{"formula": "a-InGaZnO4 at a low density of 5.53 g/cm³", "case": "interstitial H (charge 0; as H on metal; nearest metals Zn at 1.8 Å, Zn at 1.8 Å, Zn at 2.8 Å, Ga at 3.1 Å and Ga at 3.1 Å)", "xc": "LAK on r2SCAN geometries", "remark": "not checked against measurements; a learned potential made the glass; the structure isn't a minimum in HSE06; this form is never the stable one in HSE06", "standard deviation of the whole ESR pattern from In, Ga and H hyperfine splittings [mT]": 12.7, "standard deviation of the whole ESR pattern from In, Ga and H hyperfine splittings (without the nucleus that adds most) [mT]": 3.9, "participation ratio of the spin (as a share of a cell of about 170 atoms)": 0.040}
{"formula": "amorphous In-Ga-Zn oxide (In:Ga:Zn = 1:1:2)", "case": "interstitial H (charge 0; with a neutral H atom or a hole on O)", "xc": "HSE06 on r2SCAN geometries", "remark": "not checked against measurements; a learned potential made the glass; such forms are almost never the stable ones; some sites aren't minima in HSE06; most sites ionize in HSE06", "standard deviation of the whole ESR pattern from In, Ga and H hyperfine splittings (mean over 10 sites) [mT]": 19.8, "standard deviation of the whole ESR pattern from In, Ga and H hyperfine splittings (lowest of 10 sites) [mT]": 13.8, "standard deviation of the whole ESR pattern from In, Ga and H hyperfine splittings (highest of 10 sites) [mT]": 32.7, "scatter (1σ) of the standard deviation of the whole ESR pattern from In, Ga and H hyperfine splittings (over 10 sites) [mT]": 5.4}
{"formula": "amorphous phase of In-Ga-Zn-O with 1:1:4 cation stoichiometry", "case": "interstitial H (charge 0; as H on metal; nearest metals Zn at 1.8 Å, Zn at 2.0 Å, In at 2.4 Å, Zn at 2.6 Å and In at 3.0 Å)", "xc": "HSE06 on r2SCAN geometries", "remark": "not checked against measurements; a learned potential made the glass; the structure isn't a minimum in HSE06; this form is never the stable one in HSE06", "standard deviation of the whole ESR pattern from In, Ga and H hyperfine splittings [mT]": 16.8, "standard deviation of the whole ESR pattern from In, Ga and H hyperfine splittings (without the nucleus that adds most) [mT]": 11.2, "participation ratio of the spin (as a share of a cell of about 160 atoms)": 0.040}
{"formula": "amorphous phase of In-Ga-Zn-O with 1:3:6 cation stoichiometry", "case": "O vacancy (charge +1; the missing O was bonded to 2 Ga and 1 Zn; nearest metals Ga at 1.1 Å, Ga at 2.1 Å, Zn at 2.4 Å, Zn at 3.1 Å and Zn at 3.6 Å)", "xc": "r²SCAN", "remark": "not checked against measurements; a learned potential made the glass; this form is never the stable one in HSE06", "standard deviation of the whole ESR pattern from In, Ga and H hyperfine splittings [mT]": 46.2, "standard deviation of the whole ESR pattern from In, Ga and H hyperfine splittings (without the nucleus that adds most) [mT]": 28.1, "participation ratio of the spin (as a share of a cell of about 150 atoms)": 0.054}
{"formula": "amorphous indium-gallium oxide (1:1 In:Ga)", "case": "O vacancy (charge +1; the missing O was bonded to 1 In and 2 Ga; nearest metals Ga at 1.9 Å, Ga at 2.0 Å, In at 2.5 Å, In at 2.9 Å and Ga at 3.2 Å)", "xc": "HSE06 on r2SCAN geometries", "remark": "not checked against measurements; a learned potential made the glass; it may ionize in a larger cell; this form is never the stable one in HSE06", "standard deviation of the whole ESR pattern from In, Ga and H hyperfine splittings [mT]": 59.9, "standard deviation of the whole ESR pattern from In, Ga and H hyperfine splittings (without the nucleus that adds most) [mT]": 24.4, "participation ratio of the spin (as a share of a cell of about 180 atoms)": 0.043}
{"formula": "amorphous indium-zinc oxide (1:3 In:Zn)", "case": "O vacancy (charge +1)", "xc": "LAK on r2SCAN geometries", "remark": "not checked against measurements; a learned potential made the glass; such forms are almost never the stable ones; most sites may ionize in a larger cell; some sites ionize in HSE06", "standard deviation of the whole ESR pattern from In, Ga and H hyperfine splittings (mean over 16 sites) [mT]": 140.0, "standard deviation of the whole ESR pattern from In, Ga and H hyperfine splittings (lowest of 16 sites) [mT]": 9.0, "standard deviation of the whole ESR pattern from In, Ga and H hyperfine splittings (highest of 16 sites) [mT]": 437.5, "scatter (1σ) of the standard deviation of the whole ESR pattern from In, Ga and H hyperfine splittings (over 16 sites) [mT]": 160.3}
{"formula": "amorphous phase of In-Ga-Zn-O with 5:1:6 cation stoichiometry", "case": "O vacancy holding one H (charge 0; as H on metal; the missing O was bonded to 3 In and 1 Ga; nearest metals In at 2.2 Å, Ga at 2.5 Å, In at 2.7 Å, In at 2.9 Å and Zn at 3.4 Å)", "xc": "r²SCAN", "remark": "not checked against measurements; a learned potential made the glass; it may ionize in a larger cell; this form is never the stable one in HSE06", "standard deviation of the whole ESR pattern from In, Ga and H hyperfine splittings [mT]": 52.9, "standard deviation of the whole ESR pattern from In, Ga and H hyperfine splittings (without the nucleus that adds most) [mT]": 22.5, "participation ratio of the spin (as a share of a cell of about 160 atoms)": 0.061}
{"formula": "amorphous indium-zinc oxide (1:5 In:Zn)", "case": "O vacancy (charge +1; the missing O was bonded to 4 Zn; nearest metals Zn at 1.9 Å, Zn at 1.9 Å, Zn at 2.0 Å, Zn at 2.1 Å and Zn at 3.5 Å)", "xc": "LAK on r2SCAN geometries", "remark": "not checked against measurements; a learned potential made the glass; it may ionize in a larger cell; this form is never the stable one in HSE06", "standard deviation of the whole ESR pattern from In, Ga and H hyperfine splittings [mT]": 6.5, "standard deviation of the whole ESR pattern from In, Ga and H hyperfine splittings (without the nucleus that adds most) [mT]": 5.1, "participation ratio of the spin (as a share of a cell of about 150 atoms)": 0.102}
{"formula": "amorphous phase of In-Ga-Zn-O with 1:4:1 cation stoichiometry", "case": "interstitial H (charge 0; as H on metal; nearest metals Zn at 1.7 Å, Ga at 2.1 Å, Ga at 2.6 Å, Ga at 2.7 Å and Ga at 3.1 Å)", "xc": "HSE06 on r2SCAN geometries", "remark": "not checked against measurements; a learned potential made the glass; this form is never the stable one in HSE06", "standard deviation of the whole ESR pattern from In, Ga and H hyperfine splittings [mT]": 19.5, "standard deviation of the whole ESR pattern from In, Ga and H hyperfine splittings (without the nucleus that adds most) [mT]": 4.4, "participation ratio of the spin (as a share of a cell of about 170 atoms)": 0.030}
{"formula": "Ga2O3 (amorphous)", "case": "O vacancy holding one H (charge 0; as H on metal; the missing O was bonded to 3 Ga; nearest metals Ga at 1.8 Å, Ga at 1.8 Å, Ga at 1.9 Å, Ga at 3.1 Å and Ga at 3.7 Å)", "xc": "HSE06 on r2SCAN geometries", "remark": "not checked against measurements; a learned potential made the glass; this form is never the stable one in HSE06", "standard deviation of the whole ESR pattern from In, Ga and H hyperfine splittings [mT]": 99.6, "standard deviation of the whole ESR pattern from In, Ga and H hyperfine splittings (without the nucleus that adds most) [mT]": 9.9, "participation ratio of the spin (as a share of a cell of about 180 atoms)": 0.027}
{"formula": "amorphous In-Ga-Zn oxide (In:Ga:Zn = 1:3:2)", "case": "O vacancy (charge +1; the missing O was bonded to 2 In, 1 Ga and 1 Zn; nearest metals In at 2.0 Å, In at 2.0 Å, Ga at 2.2 Å, Zn at 2.5 Å and Zn at 3.6 Å)", "xc": "r²SCAN", "remark": "not checked against measurements; a learned potential made the glass; this form is never the stable one in HSE06", "standard deviation of the whole ESR pattern from In, Ga and H hyperfine splittings [mT]": 411.6, "standard deviation of the whole ESR pattern from In, Ga and H hyperfine splittings (without the nucleus that adds most) [mT]": 105.4, "participation ratio of the spin (as a share of a cell of about 170 atoms)": 0.047}
{"formula": "amorphous phase of In-Ga-Zn-O with 3:1:2 cation stoichiometry", "case": "O vacancy holding one H (charge 0; as H on metal; the missing O was bonded to 3 In; nearest metals In at 2.0 Å, In at 2.2 Å, In at 2.4 Å, Zn at 3.4 Å and Zn at 3.5 Å)", "xc": "LAK on r2SCAN geometries", "remark": "not checked against measurements; a learned potential made the glass; it may ionize in a larger cell; this form is never the stable one in HSE06", "standard deviation of the whole ESR pattern from In, Ga and H hyperfine splittings [mT]": 768.5, "standard deviation of the whole ESR pattern from In, Ga and H hyperfine splittings (without the nucleus that adds most) [mT]": 83.7, "participation ratio of the spin (as a share of a cell of about 170 atoms)": 0.028}
{"formula": "amorphous Ga-Zn oxide (Ga:Zn = 2:1)", "case": "interstitial H (charge 0; as H on metal; nearest metals Zn at 1.8 Å, Zn at 1.9 Å, Zn at 2.8 Å, Zn at 3.1 Å and Ga at 3.3 Å)", "xc": "HSE06 on r2SCAN geometries", "remark": "not checked against measurements; a learned potential made the glass; this form is never the stable one in HSE06", "standard deviation of the whole ESR pattern from In, Ga and H hyperfine splittings [mT]": 18.1, "standard deviation of the whole ESR pattern from In, Ga and H hyperfine splittings (without the nucleus that adds most) [mT]": 0.6, "participation ratio of the spin (as a share of a cell of about 170 atoms)": 0.026}
{"formula": "amorphous indium-gallium oxide (1:2 In:Ga)", "case": "O vacancy (charge +1; the missing O was bonded to 3 Ga; nearest metals Ga at 1.9 Å, Ga at 2.0 Å, Ga at 2.5 Å, In at 3.2 Å and Ga at 3.3 Å)", "xc": "LAK on r2SCAN geometries", "remark": "not checked against measurements; a learned potential made the glass; it may ionize in a larger cell; this form is never the stable one in HSE06", "standard deviation of the whole ESR pattern from In, Ga and H hyperfine splittings [mT]": 116.3, "standard deviation of the whole ESR pattern from In, Ga and H hyperfine splittings (without the nucleus that adds most) [mT]": 18.6, "participation ratio of the spin (as a share of a cell of about 180 atoms)": 0.030}
{"formula": "amorphous Ga-Zn oxide (Ga:Zn = 5:1)", "case": "O vacancy (charge +1; the missing O was bonded to 3 Ga; nearest metals Ga at 1.6 Å, Ga at 2.3 Å, Ga at 2.5 Å, Ga at 2.9 Å and Ga at 3.3 Å)", "xc": "LAK on r2SCAN geometries", "remark": "not checked against measurements; a learned potential made the glass; it may ionize in a larger cell; this form is never the stable one in HSE06", "standard deviation of the whole ESR pattern from In, Ga and H hyperfine splittings [mT]": 123.3, "standard deviation of the whole ESR pattern from In, Ga and H hyperfine splittings (without the nucleus that adds most) [mT]": 8.0, "participation ratio of the spin (as a share of a cell of about 170 atoms)": 0.027}
{"formula": "amorphous indium-gallium oxide (1:5 In:Ga)", "case": "O vacancy holding one H (charge 0; as H on metal; the missing O was bonded to 3 Ga; nearest metals Ga at 1.6 Å, Ga at 1.9 Å, Ga at 2.3 Å, Ga at 3.4 Å and Ga at 3.6 Å)", "xc": "r²SCAN", "remark": "not checked against measurements; a learned potential made the glass; this form is never the stable one in HSE06", "standard deviation of the whole ESR pattern from In, Ga and H hyperfine splittings [mT]": 127.2, "standard deviation of the whole ESR pattern from In, Ga and H hyperfine splittings (without the nucleus that adds most) [mT]": 10.1, "participation ratio of the spin (as a share of a cell of about 180 atoms)": 0.023}
{"formula": "amorphous indium-zinc oxide (2:1 In:Zn)", "case": "interstitial H (charge 0; as H on metal; nearest metals Zn at 1.8 Å, Zn at 1.9 Å, Zn at 2.4 Å, In at 2.6 Å and In at 2.9 Å)", "xc": "LAK on r2SCAN geometries", "remark": "not checked against measurements; a learned potential made the glass; the structure isn't a minimum in HSE06; this form is never the stable one in HSE06", "standard deviation of the whole ESR pattern from In, Ga and H hyperfine splittings [mT]": 17.3, "standard deviation of the whole ESR pattern from In, Ga and H hyperfine splittings (without the nucleus that adds most) [mT]": 9.4, "participation ratio of the spin (as a share of a cell of about 170 atoms)": 0.041}
{"formula": "amorphous indium-gallium oxide (2:1 In:Ga)", "case": "O vacancy holding one H (charge 0; as H on metal; the missing O was bonded to 2 In and 1 Ga; nearest metals Ga at 1.9 Å, In at 2.2 Å, In at 2.3 Å, In at 3.4 Å and In at 3.5 Å)", "xc": "HSE06 on r2SCAN geometries", "remark": "not checked against measurements; a learned potential made the glass; this form is never the stable one in HSE06", "standard deviation of the whole ESR pattern from In, Ga and H hyperfine splittings [mT]": 569.2, "standard deviation of the whole ESR pattern from In, Ga and H hyperfine splittings (without the nucleus that adds most) [mT]": 13.0, "participation ratio of the spin (as a share of a cell of about 180 atoms)": 0.022}
{"formula": "amorphous phase of In-Ga-Zn-O with 1:2:1 cation stoichiometry", "case": "O vacancy holding one H (charge 0; with one electron trapped on metals)", "xc": "r²SCAN", "remark": "not checked against measurements; a learned potential made the glass; such forms are almost never the stable ones; some sites may ionize in a larger cell", "standard deviation of the whole ESR pattern from In, Ga and H hyperfine splittings (mean over 13 sites) [mT]": 363.2, "standard deviation of the whole ESR pattern from In, Ga and H hyperfine splittings (lowest of 13 sites) [mT]": 58.0, "standard deviation of the whole ESR pattern from In, Ga and H hyperfine splittings (highest of 13 sites) [mT]": 832.0, "scatter (1σ) of the standard deviation of the whole ESR pattern from In, Ga and H hyperfine splittings (over 13 sites) [mT]": 259.8}
{"formula": "amorphous gallium-zinc oxide (1:1 Ga:Zn)", "case": "O vacancy holding one H (charge 0; as H on metal; the missing O was bonded to 2 Ga and 1 Zn; nearest metals Ga at 1.6 Å, Ga at 1.9 Å, Zn at 2.5 Å, Zn at 3.0 Å and Zn at 3.3 Å)", "xc": "LAK on r2SCAN geometries", "remark": "not checked against measurements; a learned potential made the glass; this form is never the stable one in HSE06", "standard deviation of the whole ESR pattern from In, Ga and H hyperfine splittings [mT]": 84.1, "standard deviation of the whole ESR pattern from In, Ga and H hyperfine splittings (without the nucleus that adds most) [mT]": 8.2, "participation ratio of the spin (as a share of a cell of about 160 atoms)": 0.042}
{"formula": "amorphous gallium-zinc oxide (1:5 Ga:Zn)", "case": "O vacancy holding one H (charge 0; as H on metal; the missing O was bonded to 2 Ga and 1 Zn; nearest metals Ga at 1.9 Å, Ga at 2.0 Å, Ga at 2.5 Å, Zn at 2.5 Å and Zn at 3.1 Å)", "xc": "LAK on r2SCAN geometries", "remark": "not checked against measurements; a learned potential made the glass; this form is never the stable one in HSE06", "standard deviation of the whole ESR pattern from In, Ga and H hyperfine splittings [mT]": 75.8, "standard deviation of the whole ESR pattern from In, Ga and H hyperfine splittings (without the nucleus that adds most) [mT]": 1.9, "participation ratio of the spin (as a share of a cell of about 150 atoms)": 0.045}
{"formula": "amorphous phase of In-Ga-Zn-O with 2:1:2 cation stoichiometry", "case": "O vacancy (charge +1; the missing O was bonded to 3 In; nearest metals In at 2.1 Å, In at 2.2 Å, In at 2.6 Å, In at 3.3 Å and Zn at 3.5 Å)", "xc": "LAK on r2SCAN geometries", "remark": "not checked against measurements; a learned potential made the glass; this form is never the stable one in HSE06", "standard deviation of the whole ESR pattern from In, Ga and H hyperfine splittings [mT]": 320.2, "standard deviation of the whole ESR pattern from In, Ga and H hyperfine splittings (without the nucleus that adds most) [mT]": 37.2, "participation ratio of the spin (as a share of a cell of about 160 atoms)": 0.047}
{"formula": "amorphous phase of In-Ga-Zn-O with 2:1:3 cation stoichiometry", "case": "interstitial H (charge 0; with a neutral H atom or a hole on O)", "xc": "HSE06 on r2SCAN geometries", "remark": "not checked against measurements; a learned potential made the glass; such forms are almost never the stable ones; most sites ionize in HSE06", "standard deviation of the whole ESR pattern from In, Ga and H hyperfine splittings (mean over 4 sites) [mT]": 16.7, "standard deviation of the whole ESR pattern from In, Ga and H hyperfine splittings (lowest of 4 sites) [mT]": 10.9, "standard deviation of the whole ESR pattern from In, Ga and H hyperfine splittings (highest of 4 sites) [mT]": 22.7, "scatter (1σ) of the standard deviation of the whole ESR pattern from In, Ga and H hyperfine splittings (over 4 sites) [mT]": 5.0}
{"formula": "amorphous phase of In-Ga-Zn-O with 2:1:1 cation stoichiometry", "case": "O vacancy holding one H (charge 0; as H on metal; the missing O was bonded to 1 In, 1 Ga and 1 Zn; nearest metals Zn at 2.0 Å, Ga at 2.2 Å, In at 2.2 Å, Ga at 3.0 Å and Zn at 3.5 Å)", "xc": "HSE06 on r2SCAN geometries", "remark": "not checked against measurements; a learned potential made the glass; the structure isn't a minimum in HSE06; it may ionize in a larger cell; this form is never the stable one in HSE06", "standard deviation of the whole ESR pattern from In, Ga and H hyperfine splittings [mT]": 116.6, "standard deviation of the whole ESR pattern from In, Ga and H hyperfine splittings (without the nucleus that adds most) [mT]": 18.4, "participation ratio of the spin (as a share of a cell of about 170 atoms)": 0.028}